First-principles data

compound, symmetry, theory, net magnetic moment μ [μB per atom]
orthorhombic FeTaO₄ (iron orthotantalate), "Cmmm, No. 65", r²SCAN+U, 0.00
YRuZn4, F-43m, r²SCAN, 0.05